crystal  case  method  remark  energy of dissociation at 0 K [eV]
gas-phase elimination of atomic chlorine from HfCl2Br2⁺ yielding HfClBr2⁺  -  ωB97M-V//ωB97X-D3(BJ)  not checked against measurements  2.33
gas-phase dissociation ZnMeF⁻ → ZnMe + F⁻  -  ωB97M-V//ωB97X-D3(BJ)  not checked against measurements; the ion is at best metastable; a dipole-bound anion wouldn't show in this basis  2.13
gas-phase dissociation MoF5(SMe)⁻ → MoF5 + SMe⁻  -  ωB97M-V//ωB97X-D3(BJ)  not checked against measurements; far from the other functionals  3.37
the gas-phase dissociation Mo(CO)2(N2)⁻ → Mo(CO)(N2)⁻ + CO  -  ωB97M-V//ωB97X-D3(BJ)  not checked against measurements; the double hybrid and the other functionals disagree; a ground state's spin is unsure; spin-contaminated  2.24
gas-phase dissociation BMe2(NSi2H6)⁺ → BMe2⁺ + NSi2H6  -  ωB97M-V//ωB97X-D3(BJ)  not checked against measurements  2.75
fragmentation pathway [BHI]⁺ → BI + [H]⁺ (gas phase)  -  ωB97M-V//ωB97X-D3(BJ)  not checked against measurements  9.09
the gas-phase dissociation SiH2(NCMe)⁺ → SiH(NCMe) + H⁺  NCMe: acetonitrile  ωB97M-V//ωB97X-D3(BJ)  not checked against measurements  9.86
unimolecular decomposition WOBr2⁻ → O + WBr2⁻ in vacuum  -  ωB97M-V//ωB97X-D3(BJ)  not checked against measurements; a ground state's spin is unsure  7.64
the gas-phase dissociation CHF2⁺ → CF2⁺ + H  -  ωB97M-V//ωB97X-D3(BJ)  not checked against measurements  5.42
the gas-phase dissociation SnH(NH2)3⁺ → SnH(NH2)2 + NH2⁺  -  ωB97M-V//ωB97X-D3(BJ)  not checked against measurements  5.82
gas-phase dissociation GaMe2(OCH2CF3)⁺ → GaMe2 + OCH2CF3⁺ (rearranged)  -  ωB97M-V//ωB97X-D3(BJ)  not checked against measurements  3.00
gas-phase dissociation Ga(O)Me⁺ → GaO⁺ + CH3  -  ωB97M-V//ωB97X-D3(BJ)  not checked against measurements  3.53